Calculated properties

DFT (PBEsol) gives In2 Lu3 P5 in C2/m (remark: doubtful: it includes the strain energy of another functional's geometry) a formation energy per atom of -0.85 eV per atom.
DFT (PBEsol) predicts that Mn2NiZn in P4/mmm (+2% uniaxial strain along [100], other dimensions held) has a calculated bandgap energy of 0.00 eV.
DFT (PBE) predicts that S2 W1 in P63/mmc ((0001) biaxial strain, ε = +3%) has a calculated bandgap energy of 0.65 eV. In experiments on unstrained S2 W1 (P63/mmc), the band gap is 1.4 eV (bulk, indirect).
PET-OMat-S (machine-learned potential) predicts that Ir3 Pt1 Ru2 Si3 in Amm2 has a volume of 14.3 Å^3/atom.
DFT (PBEsol) gives TiTaSi2 in P-6m2 (+2.4% uniaxial strain along [001]) (remark: without LO-TO splitting) an ω_max(Γ) of 417 1/cm.
revPBE gives Ba2 Nb1 O6 Zr1 in P4/mmm (uniaxially strained by -1.5% along [001]) a density of states N(E) averaged over approximately EF ± 0.2 eV of 0.231 states/eV per atom, an E_strained − E_unstrained of 2.644 meV/atom and a tension-positive uniaxial stress of -3.801 GPa.
PBE+D3(BJ) predicts that S5 Se1 Sn2 Ti1 in P3m1 has a K0 of 39 GPa.
DFT (PBE) gives ordered Cd0.25Zn0.75S0.5Se0.5 in P3m1 (uniaxially strained by -1.2% along [1-100]) a calculated minimum direct energy gap of 0.671 eV.
DFT (PBE) gives Pb2SeTe in P4/mmm (-0.75% uniaxial strain along [110]) an E_strained − E_unstrained of 0.660 meV/atom and a tension-positive uniaxial stress of -0.851 GPa.
PBE+U gives Ag1 F6 Mn1 Pt1 in Cc a formation energy per atom of -1.89 eV per atom.
hybrid DFT (HSE06) predicts that F5 O1 Pb2 in C2/m has a calculated bandgap energy of 1.83 eV.
DFT (PBEsol) gives a two-dimensional crystal of In1 Sc3 Se1 Te5 (with the lattice vectors of BiSc3SeTe5) a calculated bandgap energy of 0.00 eV.
DFT (r2SCAN) predicts that Al2 Ge1 V1 in P4/mmm has a calculated bandgap energy of 0.00 eV.
PBE+D3 predicts that SnGeSi2O8 in Cmmm has a volume of 9.6 Å^3/atom.
DFT (PBEsol) gives Al1 Li1 in P-6m2 (with the lattice vectors of AlZn) a density of states N(E) averaged over approximately EF ± 0.2 eV of 0.268 states/eV per atom and an average electron speed at the Fermi level of 9.304 10⁵ m/s.
PBEsol+D3(BJ) predicts that Al3 Lu1 O6 in R3 has a conduction-band effective mass of 0.40 m0.